crystal, space group, theory, bulk modulus [GPa]
NaTcO(AsO4), "Pnma, no. 62", DFT-r2SCAN, 118